Calculated properties

According to DFT-PBEsol, the (11$\bar{2}$0) Sn$_3$CGe$_2$ surface (P3m1, No. 156) (4.1 Å film) has a valence band maximum below the vacuum level of 4.55 eV.
At the HSE06@PBE level, the (100) perovskite MgGeO$_3$ surface (Pnma, No. 62) (7.7 Å film) shows a valence band maximum below the vacuum level of 7.86 eV.
According to DFT-PBE, the (11$\bar{2}$0) ordered AlP$_{0.2}$As$_{0.8}$ surface (R3m, No. 160) (4.0 Å film) has a valence band maximum below the vacuum level of 5.70 eV.
At the r²SCAN+rVV10 level, a nanosheet of 1T-HfS$_2$ (P$\bar{3}$m1, No. 164) (2 layers) shows a valence band maximum below the vacuum level of 6.66 eV.